Calculated properties

formula & system & method & remark & result \\
\hline
In-Ga-O in the amorphous phase (In:Ga at. ratio 1:1) & O atom (bonded to 1 In and 3 Ga; 3.38 Å from the defect) at an O vacancy holding two H (charge 0; as two H on metals; the missing O was bonded to 3 In and 1 Ga; nearest metals In at 1.9 Å, In at 2.1 Å, Ga at 2.4 Å, In at 2.5 Å and In at 3.9 Å) & DFT (r2SCAN) & such values missed their lab check; a learned potential made the glass & quadrupole coupling C_Q of ¹⁷O 3.47 MHz; field-gradient asymmetry η 0.39 \\
amorphous In-Zn oxide (In:Zn = 1:3) & O atom (bonded to 2 In and 2 Zn; 3.05 Å from the defect) at an O vacancy (charge +2; the missing O was bonded to 4 Zn; nearest metals Zn at 2.2 Å, Zn at 2.4 Å, Zn at 2.5 Å, Zn at 2.8 Å and Zn at 3.5 Å) & DFT (r2SCAN) & such values missed their lab check; a learned potential made the glass & quadrupole coupling C_Q of ¹⁷O 2.85 MHz; field-gradient asymmetry η 0.72 \\
In-Zn-O in the amorphous phase (In:Zn at. ratio 1:2) & O atom (bonded to 2 In and 2 Zn; 3.60 Å from the defect) at interstitial H (charge +1; as a hydroxyl; nearest metals Zn at 2.4 Å, Zn at 2.4 Å, Zn at 2.5 Å, Zn at 2.6 Å and In at 2.8 Å) & DFT (r2SCAN) & such values missed their lab check; a learned potential made the glass & quadrupole coupling C_Q of ¹⁷O -1.78 MHz; field-gradient asymmetry η 0.57 \\
In-Ga-O in the amorphous phase (In:Ga at. ratio 1:2) & O atom (neighbours Ga at 1.82 Å (which has 4 O), Ga at 1.85 Å (4 O), In at 2.16 Å (6 O); 3.89 Å from the defect) at an O vacancy (charge +2; the missing O was bonded to 1 In and 2 Ga; nearest metals Ga at 2.1 Å, Ga at 2.2 Å, In at 2.9 Å, In at 3.3 Å and Ga at 3.4 Å) & LAK on r2SCAN geometries & such values missed their lab check; a learned potential made the glass & quadrupole coupling C_Q of ¹⁷O 5.66 MHz; field-gradient asymmetry η 0.31 \\
amorphous InGaZnO_x (In/Ga/Zn molar ratio 3/1/1) & O atom (bonded to 3 In and 1 Ga; 3.54 Å from the defect) at an O vacancy holding one H (charge +1; as H on metal; the missing O was bonded to 4 In; nearest metals In at 2.1 Å, In at 2.2 Å, In at 2.6 Å, In at 2.6 Å and In at 3.7 Å) & HSE06 on r2SCAN geometries & such values missed their lab check; a learned potential made the glass & quadrupole coupling C_Q of ¹⁷O 2.72 MHz \\
In-Ga-O in the amorphous phase (In:Ga at. ratio 3:1) & O atom (bonded to 3 In and 1 Ga; 3.88 Å from the defect) at an O vacancy (charge +2; the missing O was bonded to 3 In and 1 Ga; nearest metals In at 2.0 Å, In at 2.0 Å, Ga at 2.2 Å, In at 2.6 Å and Ga at 3.7 Å) & LAK on r2SCAN geometries & such values missed their lab check; a learned potential made the glass & quadrupole coupling C_Q of ¹⁷O -1.54 MHz \\
amorphous InGaZnO_x (In/Ga/Zn molar ratio 2/3/1) & O atom (neighbours Ga at 1.82 Å (which has 4 O), Ga at 1.86 Å (4 O), In at 2.19 Å (5 O); 3.24 Å from the defect) at an O vacancy holding one H (charge -1; as H on metal; the missing O was bonded to 1 In, 1 Ga and 2 Zn; nearest metals Zn at 1.8 Å, Zn at 1.9 Å, Ga at 2.1 Å, In at 2.4 Å and In at 3.4 Å) & DFT (r2SCAN) & such values missed their lab check; a learned potential made the glass; metals trap two of the electrons, and in HSE06 such forms are almost never as stable as charge +1 & quadrupole coupling C_Q of ¹⁷O 4.59 MHz; field-gradient asymmetry η 0.64 \\
Ga-Zn-O in the amorphous phase (Ga:Zn at. ratio 5:1) & O atom (bonded to 3 Ga; 2.92 Å from the defect) at an O vacancy (charge 0; the missing O was bonded to 3 Ga; nearest metals Ga at 1.5 Å, Ga at 1.6 Å, Ga at 2.1 Å, Ga at 3.6 Å and Ga at 3.7 Å) & HSE06 on r2SCAN geometries & such values missed their lab check; a learned potential made the glass & quadrupole coupling C_Q of ¹⁷O 4.16 MHz \\
In-Zn-O in the amorphous phase (In:Zn at. ratio 1:5) & O atom (bonded to 1 In and 3 Zn; 3.05 Å from the defect) at an O vacancy (charge +2; the missing O was bonded to 4 Zn; nearest metals Zn at 2.1 Å, Zn at 2.4 Å, Zn at 2.5 Å, Zn at 3.1 Å and Zn at 3.2 Å) & HSE06 on r2SCAN geometries & such values missed their lab check; a learned potential made the glass; includes a lasting rearrangement of the glass & quadrupole coupling C_Q of ¹⁷O -3.13 MHz \\
amorphous In-Ga-Zn oxide (In:Ga:Zn = 10:1:1) & O atom (bonded to 2 Ga and 1 Zn at 1.86 to 1.97 Å), defect-free, quenched sample 6 & DFT (r2SCAN) & such values missed their lab check; a learned potential made the glass & quadrupole coupling C_Q of ¹⁷O 4.59 MHz; field-gradient asymmetry η 0.21 \\
Ga-Zn-O in the amorphous phase (Ga:Zn at. ratio 2:1) & O atom (bonded to 3 Ga; 3.33 Å from the defect) at interstitial H (charge -1; as a hydroxyl; nearest metals Ga at 2.4 Å, Zn at 2.7 Å, Ga at 2.8 Å, Ga at 3.0 Å and Ga at 3.0 Å) & DFT (r2SCAN) & such values missed their lab check; a learned potential made the glass; metals trap two of the electrons & quadrupole coupling C_Q of ¹⁷O 4.88 MHz; field-gradient asymmetry η 0.72 \\
amorphous InGaZnO_x (In/Ga/Zn molar ratio 5/1/3) & O atom (bonded to 1 In, 1 Ga and 1 Zn; to 1 In and 2 Zn without the defect; 1.63 Å from the defect) at interstitial H (charge -1; as a hydroxyl; nearest metals Zn at 2.3 Å, In at 2.6 Å, Ga at 2.8 Å, In at 2.9 Å and Zn at 3.0 Å) & HSE06 on r2SCAN geometries & such values missed their lab check; a learned potential made the glass; it may ionize in a larger cell; metals trap two of the electrons, and in HSE06 such forms are almost never as stable as charge +1; the sign means little, as η is near 1 & quadrupole coupling C_Q of ¹⁷O 2.38 MHz \\
amorphous InGaZnO_x (In/Ga/Zn molar ratio 1/1/2) & O atom (bonded to 2 In and 2 Zn; to 2 In and 1 Zn without the defect; 1.81 Å from the defect) at an O vacancy (charge +2; the missing O was bonded to 2 In and 2 Zn; nearest metals Zn at 1.8 Å, In at 2.3 Å, In at 2.3 Å, Zn at 2.8 Å and Ga at 3.3 Å) & DFT (r2SCAN) & such values missed their lab check; a learned potential made the glass; the sign means little, as η is near 1 & quadrupole coupling C_Q of ¹⁷O 2.53 MHz; field-gradient asymmetry η 0.91 \\
amorphous Ga-Zn oxide (Ga:Zn = 1:1) & O atom (bonded to 3 Ga; 2.92 Å from the defect) at interstitial H (charge -1; as a hydroxyl; nearest metals Zn at 2.4 Å, Ga at 2.5 Å, Ga at 2.6 Å, Zn at 2.6 Å and Ga at 2.9 Å) & LAK on r2SCAN geometries & such values missed their lab check; a learned potential made the glass; metals trap two of the electrons & quadrupole coupling C_Q of ¹⁷O 4.94 MHz \\
amorphous InGaZnO_x (In/Ga/Zn molar ratio 1/4/1) & O atom (neighbours Ga at 1.78 Å (which has 3 O), Ga at 1.88 Å (5 O), Zn at 1.93 Å (5 O); 2.77 Å from the defect) at an O vacancy holding one H (charge -1; as H on metal; the missing O was bonded to 3 Ga; nearest metals Ga at 1.6 Å, Ga at 1.7 Å, Ga at 2.1 Å, Ga at 3.4 Å and Ga at 3.5 Å) & DFT (r2SCAN) & such values missed their lab check; a learned potential made the glass; metals trap two of the electrons, and in HSE06 such forms are almost never as stable as charge +1 & quadrupole coupling C_Q of ¹⁷O 4.79 MHz; field-gradient asymmetry η 0.69 \\
amorphous InGaZnO_x (In/Ga/Zn molar ratio 1/2/1) & O atom (bonded to 1 In, 2 Ga and 1 Zn; 2.51 Å from the defect) at interstitial H (charge +1; as a hydroxyl; nearest metals Ga at 2.4 Å, Ga at 2.5 Å, Zn at 2.9 Å, In at 3.1 Å and Ga at 3.2 Å) & DFT (r2SCAN) & such values missed their lab check; a learned potential made the glass & quadrupole coupling C_Q of ¹⁷O -2.21 MHz; field-gradient asymmetry η 0.70 \\